Calculated properties

orthorhombic BeSiN2(010) on a tetragonal SnO2(100) substrate, coincidence cell 2
functional: r2SCAN+rVV10 with HSE06 band edges
valence band lineup (film measured from the substrate): 1.11 eV
conduction band lineup (film measured from the substrate): 4.76 eV